First-principles data

Crystal & Space group & Case & Theory & Lowest optical phonon at the zone centre (negative if imaginary) [cm⁻¹] \\
\hline
ScInSe$_2$Te & - & free-standing 2D crystal & SevenNet-0 (machine-learned potential) & -25.40 \\
ordered Cd$_{0.375}$Hg$_{0.375}$Zn$_{0.25}$Se & Cmm2, no. 35 & - & DFT-r2SCAN & 18.35 \\